DFT results

transition-state theory on r2SCAN+rVV10 run on amorphous Si3N4 with surface densities of 4.3 NH2 and 4.3 NH per nm², (ethylcyclopentadienyl)(pyrrolyl)ruthenium adsorbed on a full inhibitor layer of acetylacetone (enol) (bound by Hacac + NH2* → C5H7O2* + NH3; 3.4 per nm²), less one molecule per cell,, 1.16 nm² surface unit cell, gas-phase pressure of 10 Pa (remark: not checked against measurements; one patch of a glass that a learned potential made; the slab has a lower form; with estimated vibrations) finished: log10(equilibrium coverage) of the molecularly adsorbed species at 250 °C, as a fraction of sites and with reactions neglected = -6.5
r2SCAN+rVV10 run on PH3 adsorbed on bare RuAl(110), coverage 1.00 per nm², intact (remark: at best metastable, as a reacted form is lower in r2SCAN+rVV10) finished: net Bader charge of the adsorbate = 0.09 e, change in work function on adsorption (ΔΦ) = -0.47 eV
HSE06 run on wurtzite AlN (space group P63mc), interstitial Na, charge +1 finished: on-site force constant of Na along the softest direction = 14.3 eV/Å², middle eigenvalue of the on-site force-constant matrix of Na = 20.0 eV/Å², maximum principal value of the onsite force-constant tensor Φ_ii of the sodium atom = 20.0 eV/Å²
ωB97M-V//ωB97X-D3(BJ) run on gas-phase electron-impact dissociative ionization Rh(NH2)(OAc)2 + e⁻ → OAc⁺ (rearranged) + Rh(NH2)(OAc) + 2e⁻ (remark: not checked against measurements) finished: thermochemical onset at 0 K = 10.75 eV
r2SCAN on r2SCAN+rVV10 geometries run on gaseous diethoxy(methyl)silane (SiHMe(OEt)2), Si atom (bonded to H, 2 O and C), molecule in vacuo finished: Bader atomic charge q(Si) in the electronic ground state = 2.97 e, Bader charge of Si with the core hole (hole charge included) = 2.62 e
rev-vdW-DF2//r2SCAN+rVV10 run on Re(0001) with 5.7 Cl per nm² on its terrace, etch step *ReCl2 + *Cl → ReCl3(g) (the Re is an adatom, and takes Cl from the terrace), 1.05 nm² cell (remark: not checked against measurements; the open-shell product is less sure) finished: energy change of reaction through to fully separated products = 5.50 eV, reaction energy of the product desorption step = 4.88 eV, ΔE_des of the volatile product from its most stable adsorbed configuration located = 5.12 eV
rev-vdW-DF2//r2SCAN+rVV10 run on α-cristobalite SiO2(101) with 4.9 single silanols per nm², etch step (*O)3SiCl + HCl(g) → (*O)2SiCl2 + *OH (HCl breaking the Si-O back bond), 1.63 nm² cell (remark: r2SCAN+rVV10 missed its lab check on barriers) finished: E(TS) − E(adsorbed reactants) = 1.61 eV, ΔE‡ measured from the separated reactants = 1.29 eV, back-reaction barrier = 0.37 eV
scalar-relativistic MP2 run on aluminum–rubidium neutral-atom pair in isolation, lowest electronic state found, relative to the separated-atom limit (remark: not checked against measurements) finished: energy relative to the separated atoms at R = 0.6 Å = 575.4 eV, energy relative to the separated atoms at R = 0.7 Å = 342.9 eV, energy relative to the separated atoms at R = 0.8 Å = 219.9 eV, energy relative to the separated atoms at R = 0.9 Å = 149.7 eV, energy relative to the separated atoms at R = 1 Å = 104.9 eV, energy relative to the separated atoms at R = 1.1 Å = 73.87 eV
transition-state theory with Eckart tunneling on r2SCAN-D4//ωB97X-D3(BJ) run on the gas-phase ligand exchange Rh(C2H4)2Cp + Al(CH3)3 → Rh(C2H4)2(CH3) + Al(CH3)2Cp (remark: not checked against measurements) finished: log10(k_∞/cm³ molecule⁻¹ s⁻¹) at 100 °C = -26.9, log10(k_∞/cm³ molecule⁻¹ s⁻¹) at 200 °C = -24.6, log10(k_∞/cm³ molecule⁻¹ s⁻¹) at 300 °C = -23.2, log10(k_∞/cm³ molecule⁻¹ s⁻¹) at 400 °C = -22.1
r2SCAN+rVV10 run on a free-standing (101) film of 8 cation layers cut from polar orthorhombic (Pca21) ZrO2, polar axis c, with 1 × (O²⁻ added on the positive face and O²⁻ taken off on the negative face) per 37 Å² cell (remark: not checked against measurements) finished: bulk-normalized polar displacement at the slab center (component along the bulk polarization) = 184 %, magnitude of the in-plane cation–anion polar displacement at the film center = 0.341 Å, out-of-plane cation displacement relative to the anions at the slab centre (towards the positive face) = 0.409 Å
rev-vdW-DF2 run on reaction Ta(N(CH3)2)3(NH3)* → Ta(N(CH3)2)3(NH2)* + H* on N-terminated ε-TaN(10-11) finished: N-H bond length in the transition state (breaking bond) = 1.36 Å, imaginary frequency of the transition state (magnitude, rigid slab) = 1049 cm-1, net atomic Bader charges summed over the adsorbate in the transition state = -0.09 e, ZPE difference between transition state and initial state = -0.19 eV
ωB97X-D3(BJ) run on gaseous V(NEtMe)4⁻, triplet, anion of: tetrakis(ethylmethylamido)vanadium finished: zero point energy (ZPE) = 11.923 eV
rev-vdW-DF2 run on Ti(C2H4)Cl3* on Al-terminated Al3Ti(110) (remark: this method missed its lab check) finished: E_f (vs. Ti(s), CH4(g), HCl(g), H2(g)) = -3.95 eV
r²SCAN run on Ru at the coincidence interface of Cu(111) with Ti-terminated TiN(111), one solute atom per 0.66 nm², matched at 4:3 surface cells, rotated by 30°, TiN strained by -2.4% and -2.4% (remark: not checked against measurements; an idealized interface, with no sites tried inside the TiN; the conductor would break within itself first) finished: ΔE_seg (free surface) for a solute moving from a bulk Cu substitutional site onto the TiN fracture surface, negative if bound = -0.76 eV
scalar-relativistic r2SCAN run on copper–technetium neutral-atom pair in isolation, energetically lowest electronic state obtained finished: HOMO energy at 2.2 Å = -4.06 eV
RPA@PBEsol//r2SCAN+rVV10 run on AlCl3 on bare wurtzite-structured ZnO(10-10), molecular adsorption, coverage 0.75 nm⁻² (remark: not checked against measurements; counts from the monomer, though the vapour can be largely dimers) finished: energy of adsorption, negative when adsorption is favorable = -3.31 eV
HSE06 run on InGaZnO4 (space group P2/m), interstitial Na, with its cations ordered, in the lowest form on its migration path (remark: a rival form or path lies close; not checked against measurements) finished: P_min (q = +1, E_F at VBM), lowest principal value of the elastic dipole tensor P_ij (P > 0 for expansion) = 8.5 eV, intermediate principal component of the defect elastic dipole in charge state +1, Fermi energy at the valence-band maximum, positive for a defect that expands the host = 10.1 eV, P_1 in the +1 charge state for E_F = E_v (elastic dipole principal values ordered P_1 ≥ P_2 ≥ P_3, positive for dilatation of the crystal) = 13.4 eV
LDA run on m-phase ZrO2 (P21/c), uncompensated V_O site fraction 1.56%, in its most stable orientation for a coherent match to the (001) plane of the polar polymorph under -2% biaxial strain, Zr32O63 supercell (remark: not checked against measurements) finished: computed band gap (counting any defect levels) = 1.08 eV
r2SCAN+rVV10 run on bare (100) face of TiN, acetic acid adsorbed, in-plane cell area 1.16 nm² (remark: its electronic state is in doubt) finished: supercell dipole moment change due to adsorption, positive when the positive end points to the vacuum = 0.25 e Å, ΔΦ = -0.40 eV, zero-point energy correction to the adsorption energy = -0.02 eV, adsorption entropy ΔS_ads at 250 °C and 1 bar, harmonic approximation = -171 J/(mol K)
r2SCAN+rVV10 run on hydroxylated bixbyite In2O3(111), with 3.4 bridging OH per nm², after replacing 0.6 OH per nm² by Cl, reaction OH(surface) + HCl(g) → Cl(surface) + H2O(g), 1.78 nm² slab cell (remark: not checked against measurements) finished: mean differential reaction energy over the range from zero to this coverage = -1.05 eV
HSE06 run on ScAl7N8 (space group Cm), Be on Al's site, an ordered alloy, on the 2a site with 4 N neighbours at a mean 1.91 Å (remark: not checked against measurements) finished: ZPL energy for electron capture by the 0 charge state = 4.01 eV, reorganisation energy λ for electron capture by a centre of charge 0 = 0.83 eV, average phonon energy ⟨ħω⟩ for electron trapping at a defect of charge 0 = 71 meV, lower bound to the Huang-Rhys S factor for electron capture at a centre in charge state 0 = 11.6, configuration-coordinate crossing-point barrier for electron capture by the 0 charge state = 3.06 eV, peak emission energy E_em for electron capture at charge 0 (if radiative) = 3.18 eV
B2GP-PLYP-D3(BJ)//ωB97X-D3(BJ) run on gaseous Ru(Me-amd)2, name: bis(N,N'-dimethylacetamidinato)ruthenium (remark: not checked against measurements) finished: vertical ionisation energy (VIE) = 6.22 eV
ωB97M-V/SMD//B3LYP-D4 run on third intermediate in the aqueous cleavage of the Si-N bond of Si(NH2)(OH)2-NH2 (a cluster model of silicon nitride) by OH⁻, 3 further explicit waters, etchant at 1 mol/L, associative path; at this point: adduct finished: WBI of the Si–N bond to the leaving group = 0.71, IAO charge on the central Si atom = 1.78 e, leaving-nitrogen IAO charge = -1.01 e
harmonic transition-state theory on RPBE//rev-vdW-DF2 run on surface step H2* + I* → HI* + H* over Si-terminated TaSi2(10-12) (remark: the surface itself rearranges) finished: log10 of the site-normalized forward rate constant in s⁻¹ at unit coverages, 200 °C = -3.6, log10 of the site-normalized forward rate constant in s⁻¹ at unit coverages, 300 °C = -1.3, log10 of the site-normalized forward rate constant in s⁻¹ at unit coverages, 400 °C = 0.3